Calculated properties

reaction Ru(EtCp)2* → Ru(cyclo[C(CH2CH3)CCHCHCH])(EtCp)* + H* on Ru(10-15) precovered with 5.9 O per nm², cell cross-section 1.69 nm^2
functional: optB88-vdW//rev-vdW-DF2
remark: the same calculation in rev-vdW-DF2 missed its lab check on clean surfaces' barriers; the layer rearranges into a higher form than its reference, and a lower one may exist; the search may have missed a lower arrangement of the layer; it binds differently on the clean surface
transition-state destabilization relative to the clean surface, both energies referenced to the gas (positive = less stable): 0.90 eV

amorphous Si<sub>3</sub>N<sub>4</sub> with 4.3 NH<sub>2</sub>/nm² and 4.3 NH/nm², band of the N-H stretch of NH bonded to Hf and Si (one mode per cell) at the reacting site after the step N-H* + HfCl4 → N-HfCl3* + HCl, supercell cross-section 1.2 nm²
functional: rev-vdW-DF2
remark: not checked against measurements; one small patch, and a learned potential made the glass; the product may have lower forms
out-of-plane IR intensity per cell: 2.0 km/mol

2H-AlN, Be-O pair (Be<sub>Al</sub>–O<sub>N</sub>), q = 0, point group Cs
functional: PBEsol at r²SCAN's lattice
average distance between the defect Be atom and 3 neighboring N atoms: 1.722 angstrom
average distance between the defect O atom and 3 neighboring Al atoms: 1.861 angstrom

amorphous Ga-Zn-O with Ga:Zn = 1:5, Zn atom (bonded to 4 O; 3.81 Å from the defect) at an O vacancy holding one H (charge +1; as H on metal; the missing O was bonded to 4 Zn; nearest metals Zn at 1.6 Å, Zn at 2.0 Å, Zn at 2.1 Å, Zn at 2.9 Å and Zn at 3.5 Å)
functional: r2SCAN
remark: not checked against measurements; a learned potential made the glass; without the cell's charged background, about 0.2 eV higher per unit of positive charge; with the core hole its sign may differ
initial-state zinc 1s core-electron binding energy minus its mean value in the film without defects: -0.16 eV
initial-state Zn 1s core-level binding energy shift relative to the same atom in the defect-free structure: -0.15 eV

monoclinic HfO2 in P21/c, S on O's site next to interstitial H, on the O site with 3 Hf neighbours at a mean 2.08 Å, net spin 1 μB at charge +2 and 0 μB at charge +1
functional: HSE06
remark: it has rearranged away from the named sites; one charge is never the lowest (negative U)
(+2/+1) CTL above the VBM: 1.37 eV
(+2/+1) CTL below the CBM: 4.35 eV

amorphous Al<sub>2</sub>O<sub>3</sub> surface with F at an areal density of 7.2 atoms/nm², surface Al atom (bonded to F and 4 O, and to Cl of the adsorbate; 1.9 Å below the adsorbate-free surface's top heavy atom) beside intact adsorbed Cl2, adsorbed at a surface density of 0.90 × 10¹⁴ per cm²
functional: HSE06 ΔSCF on r²SCAN+rVV10 geometries
remark: its lab check passed, but had no case like this; one small patch, and a learned potential made the glass; the surface is metastable, as it has a lower form
Al 2p3/2 binding energy shift relative to the substrate peak: 0.75 eV

oxygen vacancy with an added nitrogen atom near the interface of HfO<sub>2</sub> deposited on GaN(0001), depth 0.8 Å in a-HfO<sub>2</sub> from interface 1 with the Ga face (0001) of GaN
functional: r2SCAN
remark: one site in one model; shallow levels aren't counted; includes a wider rearrangement of the stack; a more oxidized form may be more stable
stable charge state at the VBM of GaN: 3 e
stable charge q at the GaN conduction-band edge Fermi level position: -1 e

polar orthorhombic (Pca21) HfO2 with Y on 6.25% of the cation sites and compensating vacancies on 1.56% of the O sites, clamped to the polar phase's (001) plane at 0% biaxial strain, in its own lowest orientation, one quasi-random Hf30Y2O63 cell
functional: LDA
remark: not checked against measurements
total energy difference with respect to the Pca2_1 ferroelectric film: 0.0 meV per formula unit

wurtzite GaN, P substitutional on N (P<sub>N</sub>), uncharged
functional: r²SCAN + T-matrix
remark: not checked against measurements
lowest resonance frequency in phonon scattering from the phase shifts, including broad resonances: 4.2 THz

amorphous phase of In-Ga-Zn-O with 1:1:2 cation stoichiometry, metal with the most spin at an O vacancy (charge +1)
functional: HSE06 on r²SCAN geometries
remark: not checked against measurements; a learned potential made the glass; this method's Ga and In couplings were 30 to 70% too small in two measured radicals; the isotropic part lacks core polarization; such forms are almost never the stable ones; some sites may ionize in a larger cell; some sites aren't minima in HSE06
mean isotropic ⁶⁹Ga HFC over 18 sites where that is Ga: 1396 MHz
min. A<sub>iso</sub>(⁶⁹Ga) of 18 sites where that is Ga: 743 MHz
maximum ⁶⁹Ga A<sub>iso</sub> over 18 sites where that is Ga: 2078 MHz
1σ scatter of the gallium-69 isotropic hyperfine interaction over 18 sites where that metal is Ga: 438 MHz

amorphous In-Zn-O with In:Zn = 1:5, O atom (bonded to 1 In and 3 Zn at 1.98 to 2.13 Å) (the lower in coupling of 2 such), defect-free, melt-quenched sample 6
functional: r2SCAN
remark: such values missed their lab check; a learned potential made the glass; the sign means little, as η is near 1
¹⁷O C_Q: 1.04 MHz
asymmetry parameter η of the electric field gradient tensor: 0.94

pristine Mo(110) slab, band of the symmetric Mo-O stretch of OH bonded to three Mo (one mode per cell) at the reacting site before the step OH* → O* + H* (earlier: OH is adsorbed alone), supercell cross-section 1.1 nm²
functional: r²SCAN+rVV10
remark: such values missed their lab check in r2SCAN+rVV10
band position (harmonic approximation): 452 cm-1
harmonic frequency with H replaced by D: 443 cm-1

diamond(100)-(2×1), with one H on each dimer atom, after replacing 4.0 H per nm² by Br, removal of one surface atom as CBr2(g), 1.01 nm^2 surface supercell
functional: HSE06//r²SCAN+rVV10
remark: not checked against measurements; an upper bound
removal energy at the easiest site found, with any ligands taken from the surface: 9.63 eV

reaction H2* → 2 H* on Ru/Si-terminated CsCl-type RuSi(110) precovered with 8.2 Cl per nm², cell cross-section 0.97 nm^2
functional: harmonic transition-state theory on r²SCAN+rVV10//rev-vdW-DF2
remark: the same calculation in rev-vdW-DF2 missed its lab check on clean surfaces' barriers; the layer has a lower arrangement that the search missed; the surface itself rearranges; the search may have missed a lower arrangement of the layer
log10 of the probability of reaction per impinging gas molecule at 300 °C, provided the layer does not block it: -6.6

AlGa<sub>7</sub>As<sub>8</sub> in F-43m, no. 216, Sb substitutional on Al (Sb<sub>Al</sub>), ordered structure, atoms exchanged with the bulk elements
functional: r²SCAN with HSE06 band edges
remark: not checked against measurements
formation energy ΔE<sub>f</sub> with the Fermi level at the center of the bandgap: 2.88 eV
preferred defect charge q with the electron chemical potential at mid-gap: 1 e

O vacancy with added F near the SiO<sub>2</sub>/Si(001) interface (model 3), 0.4 Å from interface 1 on the amorphous SiO<sub>2</sub> side
functional: TASK
remark: one site in one model; the passivant doesn't stay bonded at the defect; its rebonding leaves an atom further out short of a bond; its depth differs with its charge; the same calculation in HSE06 missed its lab check
thermodynamic transition level ε(0/-1) relative to the Si valence band maximum: 0.90 eV

gaseous IrCp(vtms)(CO), name: carbonyl(cyclopentadienyl)(vinyltrimethylsilane)iridium
functional: binary-encounter-Bethe (BEB) theory on G0W0 levels//ωB97X-D3(BJ)
remark: not checked against measurements
electron-impact TICS at 50 eV: 39.6 Å²
electron-impact TICS at 70 eV: 41.4 Å²
electron-impact TICS at 100 eV: 39.9 Å²
electron-impact TICS at 200 eV: 31.4 Å²
electron-impact TICS at 500 eV: 18.3 Å²
electron-impact TICS at 1000 eV: 11.1 Å²

4H-SiC (space group P6₃mc) with 1.56% of the C atoms replaced by Bi (7.6×10²⁰ cm⁻³), charge-neutral periodic doping, hexagonal site bonded to 4 silicon atoms, cell fixed to the undoped r2SCAN lattice, dopant site symmetry 3m, no spin-orbit interaction
functional: TASK on r²SCAN geometries
remark: not checked against measurements; another form is close in energy, and other methods may prefer it
Fermi level position above the conduction band edge of the undoped host in the rigid-band approximation (RBA) at the same electron count: 0.336 eV
density of states at E<sub>F</sub> with the host bands unperturbed and E<sub>F</sub> shifted to give the same electron concentration: 5.2e+21 per eV per cm³

amorphous In-Zn-O with In:Zn = 5:1, In atom (with a share of the trapped electrons; neighbours O at 2.13, 2.27, 2.31, 2.34 and 2.49 Å; nearest metal Zn at 2.78 Å; 1.79 Å from the defect) at an O vacancy with one H 2.3 Å away (charge -1; as H on metal; the missing O was bonded to 1 In and 2 Zn; the metals nearest to the vacant site are Zn at 1.5 Å, Zn at 1.6 Å, In at 1.8 Å, In at 3.0 Å and In at 3.7 Å)
functional: LAK ΔSCF on r²SCAN geometries
remark: not checked against measurements; a learned potential made the glass; it may ionize in a larger cell; metals trap two of the electrons, and in HSE06 such forms are almost never as stable as charge +1; without the cell's charged background, about 0.2 eV higher per unit of positive charge
indium 3d core-level binding energy minus its mean value in the film without defects: -0.34 eV

clean α-quartz SiO<sub>2</sub>(0001), its surface capped by siloxane (Si-O-Si) bridges, band of the N-C stretch of CH3 bonded to N (mixed with the C-C stretch of CH3 bonded to C; N-C stretch of CH2 bonded to C and N; 5 modes per cell) at the reacting site after the step Hf(NEtMe)4 → Hf(NEtMe)3* + NEtMe*, supercell cross-section 1.4 nm²
functional: r²SCAN+rVV10
remark: such values missed their lab check in r2SCAN+rVV10; the product may have lower forms
intensity-weighted mean harmonic frequency: 995 cm-1

hydroxylated wurtzite ZnO(10-10), with 3.0 terminal OH, 3.0 bridging OH and 3.0 H2O per nm², surface O atom (bonded to Zn, and to Si of the adsorbate; accepting an H bond from O; level with the adsorbate-free surface's top heavy atom) beside the adsorbed product of the step O-H* + SiCl4 → O-SiCl3* + HCl, coverage 0.75 per nm²
functional: r²SCAN on r²SCAN+rVV10 geometries
remark: the product may have lower forms
net Bader charge of the oxygen atom in the ground state: -1.50 e
QTAIM charge of O in the presence of the core hole, including the hole's charge: -0.87 e

reaction Ru(Me-amd)2(CO)2* → Ru(Me-amd)(CO)2* + Me-amd* on Al-terminated RuAl(100) precovered with 1.9 CH3CH(CH2)CH3 per nm², 1.61 nm² cell, Me-amd: N,N'-dimethylacetamidinate
functional: harmonic transition-state theory on r²SCAN+rVV10//rev-vdW-DF2
remark: the same calculation in rev-vdW-DF2 missed its lab check on clean surfaces' barriers; the barrier may be far too high, as the path may not begin at the reactant's lowest pose; DFT didn't follow the whole path; may be too fast, as any rise to the separated fragments isn't counted
log10 of the forward rate constant in s⁻¹ at 200 °C: 2.4
log10 of the forward rate constant in s⁻¹ at 300 °C: 4.1
log10 of the forward rate constant in s⁻¹ at 400 °C: 5.3
log10 of the probability of reaction per impinging gas molecule at 300 °C, provided the layer does not block it: 0.0

amorphous InGaZnO<sub>4</sub> with 6.9 OH groups per square nanometer, reaction O-SnBr3* + H2O → O-SnBr2(OH)* + HBr (co-reactant's ligand exchange; following O-H* + SnBr4 → O-SnBr3* + HBr; the grafted Sn is bonded to three O of the surface), periodic surface cell, 1.16 nm²
functional: rev-vdW-DF2//r²SCAN+rVV10
remark: r2SCAN+rVV10 missed its lab check on barriers; a lower path may exist; one patch of a glass that a learned potential made; other bonds change too; the barrier may be largely the molecule's release from another site; the saddle may be that of another motion
ΔE‡ (from the adsorbed state): 1.42 eV
transition-state energy relative to the separated reactants: 0.46 eV
reverse activation energy from an intermediate: 0.58 eV
max(E<sub>j</sub> − E<sub>i</sub>) over all states i and later states j of the reaction path, including the desorbed state: 1.76 eV

gas-phase dissociation GaMePh → GaMe + Ph
functional: CCSD(T)//ωB97X-D3(BJ)
remark: not checked against measurements
ΔE<sub>diss</sub>(0 K): 1.89 eV